Within r²SCAN, Fe2RuPt9 (P4/mmm) is found to have a states at Fermi level with spin-orbit coupling of 0.76 per eV per atom and a cohesive energy with spin-orbit coupling of 5.31 eV/atom. trigonal In$_2$Zr$_3$HfC$_2$ (P3m1) was studied in r²SCAN (remark: metallic, and in good metals electrons carry most of the heat), where its bulk over shear modulus equals 1.40, its longitudinal sound speed equals 5.60 km/s, its transverse sound speed equals 3.38 km/s, its mean sound speed equals 3.74 km/s, its Debye temperature equals 423 K and its minimum lattice thermal conductivity equals 0.99 W/(m K). orthorhombic magnesium aluminum oxide (MgAl$_2$O$_4$) (Pnma) was studied in HSE06, where its theoretical least direct gap equals 5.87 eV and its theoretical band gap with spin-orbit coupling equals 5.87 eV. Within r²SCAN, monoclinic Ga$_2$Ca$_3$Si$_2$ (C2/m) is found to have a mean Bader charge (Ca) of 1.37 e, a mean Bader charge (Ga) of -0.78 e and a mean Bader charge (Si) of -1.27 e. Within r²SCAN, cubic Ga$_2$Mn$_6$CN (Fm$\bar{3}$m) is found to have a states at the Fermi level of 0.28 per eV per atom. orthorhombic RhNdGe$_2$ (Cmcm) was studied in r²SCAN, where its elastic constant (C11) equals 157 GPa, its elastic constant (C12) equals 72.6 GPa, its elastic constant (C13) equals 75.7 GPa, its elastic constant (C22) equals 187 GPa, its elastic constant (C23) equals 108 GPa and its elastic constant (C33) equals 164 GPa. Ti2GaSi3 (Amm2) was studied in r²SCAN, where its states at the Fermi level per eV per atom of its element (Ti 3d) equals 0.70, its states at the Fermi level per eV per atom of its element (Ga 4s) equals 0.017, its states at the Fermi level per eV per atom of its element (Ga 4p) equals 0.11 and its states at the Fermi level per eV per atom of its element (Si 3p) equals 0.079. Within r²SCAN, triclinic AgPtY (P$\bar{1}$) is found to have an interband ε2 (3 eV) of 13 and an interband ε2 (5 eV) of 7.6. Within r²SCAN, InNb2S4 (Imm2) is found to have a quadrupole coupling size (Nb) of 32.8 MHz and a highest NQR line (Nb) of 5.47 MHz. tetragonal Sn$_2$AgZr (P4/nmm) was studied in r²SCAN, where its electrons per atom (filled shells, Sn 5p) equals 2.8 and its band centre from the Fermi level (filled shells, Sn 5p) equals -2.96 eV. Within r²SCAN, orthorhombic Ru$_5$W (Amm2) is found to have a states at Fermi level with spin-orbit coupling of 0.87 per eV per atom and a cohesive energy with spin-orbit coupling of 6.35 eV/atom. Within r²SCAN, tetragonal BiAuPd$_2$ (P4/mmm) is found to have a reflectance (450 nm) of 59 %, a reflectance (550 nm) of 61 %, a reflectance (633 nm) of 61 % and a reflectance (650 nm) of 61 %.